## orthorhombic Ba2In2Se5 [Pbca, #61]
r2SCAN+rVV10 results
electron band mass: 0.30 m0